(100)-oriented Ag2CuIn4 surface (C2/m, #12), 11.9 Å film; HSE03 (remark: doubtful: it includes the strain energy of another functional's geometry); surface energy: 0.70 J/m²
(100)-oriented trirutile LiNbWO6 surface, 9.4 Å film; MACE-MPA-0 (machine-learned potential); surface energy: 0.64 J/m²
(11-20)-oriented TaMoN surface (R3m, #160), 7.4 Å film; BEEF-vdW (remark: doubtful: it includes the strain energy of another functional's geometry); surface energy: 2.72 J/m²
(110)-oriented Hf2Zr2TiN5 surface (I4mm, #107), 4.5 Å film; vdW-DF-cx (remark: doubtful: it includes the strain energy of another functional's geometry); surface energy: 1.95 J/m²
Ru4FeAl5 (P4/mmm), (110) surface, 8.4 Å film; DFT-PBEsol; surface energy: 2.40 J/m²
(110)-oriented Ir4Rh surface (I4/m, #87), 8.5 Å film; PET-OMAD-S (machine-learned potential); surface energy: 3.41 J/m²
Zr2Sn (P63/mmc), (10-10) surface, 8.7 Å film; MS-B86bl (remark: doubtful: it includes the strain energy of another functional's geometry); surface energy: 1.71 J/m²
Au4Al (Cmmm), (010) surface, 9.7 Å film; DFT-PBEsol; surface energy: 1.13 J/m²
RuPdP (F-43m), (110) surface, 3.9 Å film; optB88-vdW; surface energy: 1.75 J/m²
Hf2Ti2C3N (R-3m), (11-20) surface, 7.9 Å film; DFT-PBEsol; surface energy: 3.44 J/m²
(110)-oriented L10 PdCd surface, 8.5 Å film; mBEEF (remark: doubtful: it includes the strain energy of another functional's geometry); surface energy: 0.99 J/m²
(110)-oriented Heusler MnRu2Sn surface, 4.3 Å film; DFT (r2SCAN) (remark: not the ground state; doubtful); surface energy: 1.77 J/m²
(110)-oriented CoAsO4 surface (Imma, #74), 10.0 Å film; PET-OMat-S (machine-learned potential); surface energy: 0.73 J/m²
(100)-oriented Ti3C surface (Immm, #71), 9.1 Å film; PET-OMat-S (machine-learned potential); surface energy: 2.49 J/m²
(010)-oriented TaV5C6 surface (C2/m, #12), 4.4 Å film; PET-OMAD-S (machine-learned potential); surface energy: 3.39 J/m²
(11-20)-oriented BaGaSnH surface (P3m1, #156), 11.3 Å film; WC (remark: doubtful: it includes the strain energy of another functional's geometry); surface energy: 0.76 J/m²
(100)-oriented Mg2CdZnSe4 surface (I-42m, #121), 5.9 Å film; DFT (r2SCAN); surface energy: 1.08 J/m²
(100)-oriented Sc3AuO6 surface (P-1, #2), 12.7 Å film; DFT (LDA) (remark: doubtful: it includes the strain energy of another functional's geometry); surface energy: 1.58 J/m²
Pt2Pd2Ni5 (C2/m), (001) surface, 11.0 Å film; EAM (force field); surface energy: 2.04 J/m²
(11-20)-oriented LaAg2Zn surface (R-3m, #166), 9.1 Å film; DFT (r2SCAN); surface energy: 0.96 J/m²
(110)-oriented Ti3Mo2Pt surface (P4/mmm, #123), 8.9 Å film; PET-OMat-S (machine-learned potential); surface energy: 1.96 J/m²
MgPtCuIn (F-43m), (110) surface, 9.0 Å film; DFT-PBEsol; surface energy: 0.99 J/m²
(100)-oriented Na2TlPS4 surface (I-42m, #121), 10.6 Å film; hybrid DFT (HSE06); surface energy: 0.26 J/m²
BaNiGe2 (R-3m), (11-20) surface, 14.2 Å film; DFT (r2SCAN); surface energy: 0.74 J/m²